Calculated properties

r²SCAN predicts that Ag<sub>2</sub>Ni<sub>3</sub>Ba (P6/mmm, No. 191) has a reflectance at a wavelength of 450 nm of 50 %, a reflectance at a wavelength of 550 nm of 53 %, a reflectance at a wavelength of 633 nm of 55 % and a reflectance at a wavelength of 650 nm of 55 %. r²SCAN predicts that Ga<sub>2</sub>InMg<sub>6</sub> (Immm, No. 71) has a reflectance at a wavelength of 450 nm of 79 %, a reflectance at a wavelength of 550 nm of 77 %, a reflectance at a wavelength of 633 nm of 75 % and a reflectance at a wavelength of 650 nm of 75 %. r²SCAN predicts that CaLa6Zn5 (Cmmm) has a reflectance at a wavelength of 450 nm of 64 %, a reflectance at a wavelength of 550 nm of 63 %, a reflectance at a wavelength of 633 nm of 64 % and a reflectance at a wavelength of 650 nm of 64 %. r²SCAN gives InZnAg<sub>2</sub>Sr (Imm2, No. 44) a reflectance at a wavelength of 450 nm of 69 %, a reflectance at a wavelength of 550 nm of 77 %, a reflectance at a wavelength of 633 nm of 76 % and a reflectance at a wavelength of 650 nm of 76 %. r²SCAN predicts that Sn<sub>3</sub>Pd<sub>4</sub>YSr<sub>2</sub> (P-4m2, No. 115) has a reflectance at a wavelength of 450 nm of 46 %, a reflectance at a wavelength of 550 nm of 49 %, a reflectance at a wavelength of 633 nm of 54 % and a reflectance at a wavelength of 650 nm of 55 %. r²SCAN gives GaPt<sub>2</sub>Ca<sub>5</sub> (I4/mcm, No. 140) a reflectance at a wavelength of 450 nm of 55 %, a reflectance at a wavelength of 550 nm of 55 %, a reflectance at a wavelength of 633 nm of 59 % and a reflectance at a wavelength of 650 nm of 59 %. r²SCAN gives Sr2Pd3AuSb4 (P-4m2) a reflectance at a wavelength of 450 nm of 35 %, a reflectance at a wavelength of 550 nm of 39 %, a reflectance at a wavelength of 633 nm of 53 % and a reflectance at a wavelength of 650 nm of 55 %. r²SCAN predicts that PtRhRu<sub>2</sub> (P4mm, No. 99) has a reflectance at a wavelength of 450 nm of 75 %, a reflectance at a wavelength of 550 nm of 79 %, a reflectance at a wavelength of 633 nm of 79 % and a reflectance at a wavelength of 650 nm of 80 %.